Calculated properties

Crystal	Symmetry	Case	Functional	Remark	Result
polar orthorhombic HfO2	Pca2_1, #29	F_O–O_i complex	DFT-HSE06	the host may rearrange around F_O–O_i(-3)	binding energy of the complex (F_O′ + O_i′′ -> (F_O–O_i)′′′, isolated defects minus complex) 1.12 eV
monoclinic ZrO2	P21/c	Sr on Zr's site next to Y on Zr's site	DFT-r2SCAN	-	binding energy of the complex (Sr_Zr′′ + Y_Zr′ -> (Sr_Zr–Y_Zr)′′′, isolated defects minus complex) -0.29 eV
α-quartz SiO2	P3_221, #154	As_Si–S_O complex	PBE0	-	binding energy of the complex (As_Si^• + S_O^× -> (As_Si–S_O)^•, isolated defects minus complex) 1.00 eV; binding energy of the complex (As_Si^× + S_O^× -> (As_Si–S_O)^×, isolated defects minus complex) 1.16 eV; binding energy of the complex (As_Si′ + S_O^× -> (As_Si–S_O)′, isolated defects minus complex) 1.19 eV